| Formula | Symmetry | Theory | Modulus of rigidity [GPa] | Young's modulus [GPa] |
|---|---|---|---|---|
| triclinic Mn13Fe2 | P-1 | DFT-r2SCAN | 60 | 146 |
| tetragonal ordered Mg0.2Zn0.8Ag | P4/mmm | DFT-r2SCAN | 32 | 86 |
| fergusonite lanthanum niobate | - | DFT-r2SCAN | 39 | 104 |
| rhombohedral HgNiO2 | R-3m | DFT-r2SCAN | 29 | 80 |
| monoclinic Sr2GdRuO6 | P2_1/c | DFT-r2SCAN | 67 | 175 |
| hexagonal CoOs3 | P6_3/mmc | DFT-r2SCAN | 212 | 539 |
| rhombohedral Sc2MgO | R-3m | DFT-r2SCAN | 42 | 108 |
| V2MnSi6 | C222 | DFT-r2SCAN | 161 | 373 |
| orthorhombic Y2Pt | Pnma | DFT-r2SCAN | 25 | 66 |
| tetragonal Hg4MnAl2Te8 | I-4m2 | r2SCAN+rVV10 | 15 | 39 |
| CeB2C | R-3m | DFT-r2SCAN | 125 | 296 |
| orthorhombic CaMgSi (calcium magnesium silicide) | Pnma | DFT-PBEsol | 42 | 99 |